HfGeN2O [I4mm]; SCAN+rVV10; me* 0.19 mₑ
CdSnO3 [R-3c]; DFT (PBEsol); me* 0.15 mₑ
CaMg2S3 [P-3m1]; AK13; me* 0.66 mₑ
B2NP [P-4m2]; DFT-LDA; me* 0.29 mₑ
Pb3Cl3I2Br [R3]; DFT-LDA; me* 0.37 mₑ
Sc2HfO5 [Cmcm]; DFT (r2SCAN) (remark: doubtful); me* 3.14 mₑ
CdZn3S2Se2 [Amm2]; DFT (r2SCAN); me* 0.15 mₑ
ordered Sn1.5Ge1.5N4 [R-3m]; DFT (PBEsol); me* 0.13 mₑ